DFT-PBE gives the In2Ga2AlP5 (11-20) surface in R3m, no. 160 (t_film = 8.0 Å) an ionization potential of 5.39 eV. DFT-PBEsol gives a sheet of alpha-TiNBr in Pmmn (1 layer) an ionization potential of 6.37 eV. hybrid DFT (HSE06) predicts that the YInN2 (001) surface in I4_1/amd, no. 141 (t_film = 11.6 Å) (remark: doubtful: the step to a band edge, which was taken from another method's bands, may not hold here) has an ionization potential of 4.24 eV. PBE+D4 gives the (10-10) surface of 4H-SiC in P63mc (8.0 Å film, hydrogen-capped) an ionization potential of 5.03 eV. DFT-PBE predicts that the ScAlSb2 (11-20) surface in R3m, no. 160 (t_film = 8.9 Å) (remark: doubtful: the cells may differ in a second way, such as a distortion that only some of them made, so their differences needn't come from the stated change) has an ionization potential of 4.99 eV. DFT-PBEsol gives the (11-20) surface of GeSiC2 in R3m (4.7 Å film, hydrogen-capped) an ionization potential of 4.97 eV. DFT-PBEsol gives the ferroelectric LiTaO3 (11-20) surface in R3c, no. 161 (t_film = 7.7 Å) an ionization potential of 7.02 eV. HSE06@PBE predicts that a sheet of AlN in P-6m2, no. 187 (2-layer) (remark: doubtful) has an ionization potential of 6.45 eV. When AlN (P63mc) is measured, the ionisation energy is 9.5 eV (air-exposed epitaxial film, unchanged after sputter and anneal, synchrotron ARUPS).